We ran scalar-relativistic Hartree-Fock on an isolated neutral Mg–Sb atom pair (lowest electronic state found, classical scattering by the repulsive part of the potential, by centre-of-mass energy) (remark: not checked against measurements; the basis may hold a barely bound electron too tightly) and found that its diffusion cross section at 3000 eV is 0.539 Å². When the gas-phase reaction WF(OH)5 → W(OH)5 + F is calculated with CCSD(T)//PBE0-D3(BJ), the bond strength as the dissociation enthalpy at T = 298 K is 432.2 kJ mol⁻¹. We ran LAK on r²SCAN geometries on an O atom (bonded to 1 In and 2 Ga; 3.50 Å from the defect) at an O vacancy (charge +2; the missing O was bonded to 1 In and 2 Ga; nearest metals Ga at 2.0 Å, In at 2.4 Å, Ga at 2.6 Å, Zn at 2.6 Å and In at 3.2 Å) in a-InGaZnO (In:Ga:Zn = 1:2:1) (remark: such values missed their lab check; a learned potential made the glass; includes a lasting rearrangement of the glass) and found that its NQCC C_Q for ¹⁷O is 3.65 MHz. We ran DFT-r2SCAN on polar orthorhombic (Pca21) HfO2 with Ce on 3.12% of the cation sites (stress-free, one quasi-random Hf31CeO64 cell) (remark: not checked against measurements) and found that its Hill average of the bulk modulus, K_H is 220 GPa and its Hill average of the shear modulus, μ_H is 115 GPa. We ran r²SCAN+rVV10 on the reaction Ti-O + H2O → Ti-OH + H-O of one molecule with one Ti-O bond in amorphous TiO2 (at one 1.88 Å bond picked for a low transition state, with the attacked Ti bonded to 5 O, and the leaving O to 3 Ti at angles of 101° and 127° to the bond) (remark: a learned potential made the glass; the attacked bond doesn't fully break) and found that its calculated Γ-point band gap of the cell at the transition state is 3.04 eV and its calculated zone-center band gap of the reacted supercell is 3.02 eV. We ran DFT-r2SCAN on a primary N recoil in AlN (space group P6_3mc) (wurtzite structure, bonded to 4 Al, 192-atom cell at 0 K, kicked about 3° off the line of one of its bonds, away from that neighbour, 68° from pointing at a bonded neighbour, 106° from the c axis, on a line that passes 1.4 Å from the N atom 4.1 Å ahead, one trajectory after a recoil of 22.6 eV) (remark: not checked against measurements) and found that its stored energy of the relaxed damage is 9.75 eV. We ran DFT (LDA) on sphalerite-type GaN with Li and Zr occupying 2.08% and 4.17% of the cation sublattice, respectively (stress-free, one quasi-random Ga45Zr2LiN48 cell) (remark: not checked against measurements) and found that its ΔE relative to wurtzite is 21.3 meV per formula unit. When bis(ethylbenzene)molybdenum adsorbed on a full inhibitor layer of butanal (bound by butanal → C4H7O* + ½ H2; 5.6 per nm²), less one molecule per cell, on clean TiN(100) (1.78 nm² cell) is calculated with r²SCAN+rVV10 (remark: not checked against measurements), the ΔE_ads for the molecularly adsorbed state (negative = stable) is -0.93 eV.